First-principles data

1. tetragonal AuMoTi2 [P4/mmm, #123], neutral Ti on the Mo site (Ti_Mo), supercell of 32 atoms: PBEsol density of electronic states g(E) within roughly 0.4 eV on either side of the Fermi level 0.918 states/eV per atom
2. PdGeS3, Fe substitutional on Pd (Fe_Pd) in a sheet, sublattice concentration 1/4: PBEsol (remark: doubtful: the cells may differ in a second way, such as a distortion that only some of them made, so their differences needn't come from the stated change) thickness d from the bottommost to the topmost atom 8.069 Å, ΔA_atom/A_atom -1.641 %
3. rhombohedral Zr8C3N4O [R-3m, #166], B substitutional on C (B_C), sublattice concentration 1/6: PET-OMat-S (machine-learned potential) ΔE_sub 0.85 eV
4. orthorhombic Zr4Hf4Sc3 [Immm, #71]: PBEsol V/N 22.1 Å3/atom
5. tetragonal CuRh8 [I4/mmm, #139], (110)-oriented surface, 16.9 Å thick: HSE06 vacuum work function 5.15 eV
6. Ga2Se2Te [I41md]: r2SCAN Hill shear modulus 18.37 GPa, Young's modulus (Voigt–Reuss–Hill average) 44.55 GPa, c11 59.01 GPa, c12 12.42 GPa, c13 11.65 GPa, c33 44.95 GPa
7. MnSe [R-3m], S substituting for Se (site 1 of 2), 1 in 12: PBEsol+DMFT (remark: not the ground state) largest screened d-shell local moment in the paramagnetic phase 4.212 Bohr magnetons, highest instantaneous on-site magnetic moment of the d electrons 4.282 Bohr magnetons
8. rhombohedral Al4CuNi2 [R3m, #160], (11-20)-oriented surface, 4.1 Å thick: PBEsol (remark: doubtful: the k-mesh, or the interpolation on it, may be too coarse) density of electronic states g(E) within roughly 0.2 eV on either side of the Fermi level 0.614 states/eV per atom